First-principles data

Compound	Case	Method	Remark	Result
amorphous HfO2 with 6.7 OH per nm²	reaction [C4H10O3Si]H* + HfCl4 → [C4H10O3Si]HfCl3* + HCl at a full inhibitor layer of butyltrihydroxysilane (bound by Si(nBu)(OH)3 + OH* → SiC4H11O3* + H2O; 4.2 per nm²), 1.19 nm² cell, gas at 10 Pa	transition-state theory on ωB97M-V//r2SCAN+rVV10	not checked against measurements; from a constrained structure, not a true saddle; one patch of a glass that a learned potential made; the products lie above the transition state; the reference layer relaxed to a lower form; with estimated vibrations	log10 of the rate constant of the reaction from the adsorbed state in s⁻¹ (250 °C) 4.9; log10 of the reaction probability per collision (250 °C) -6.2
a-Si$_{3}$N$_{4}$ surface bearing 4.3 NH$_{2}$ groups and 4.3 NH groups per nm²	reaction N-H* + Hf(NMe2)4 → N-Hf(NMe2)3* + HNMe2 (Hf(NMe2)4 = tetrakis(dimethylamido)hafnium) at a full inhibitor layer of octylphosphonic acid (bound by OctPO3H2 + NH2* → PC8H18O3* + NH3; 4.3 per nm²), surface cell area 1.16 nm², p = 10 Pa	transition-state theory on ωB97M-V//r2SCAN+rVV10	not checked against measurements; from a constrained structure, not a true saddle; its edge-sharing tetrahedra may be unusually reactive; one patch of a glass that a learned potential made; other bonds change too; the final products' energy is unknown; the slab has a lower form; with estimated vibrations	log10 of the net rate per site in s⁻¹, ignoring competing reactions (150 °C) -144.2; log10 of the net rate per site in s⁻¹, ignoring competing reactions (250 °C) -117.9; log10 of the net rate per site in s⁻¹, ignoring competing reactions (350 °C) -100.1
bare TiN(100)	Mo(CO)6 adsorbed on a full inhibitor layer of butylphosphonic acid (bound by BuPO3H2 → PC4H10O3* + ½ H2; 5.6 per nm²), 1.78 nm² cell	r2SCAN+rVV10	not checked against measurements	molecular adsorption energy (negative if bound) -0.31 eV
bare Co(0001) slab	reaction HfCl4 → HfCl3* + Cl* at a full inhibitor layer of trimethoxy(propyl)silane (bound by Si(nPr)(OMe)3 → SiC6H15O3* + ½ H2; 1.4 per nm²), simulation cell cross-section 1.47 nm²	rev-vdW-DF2//r2SCAN+rVV10	not checked against measurements	reaction energy (from the separated reactants to the adsorbed products) -1.41 eV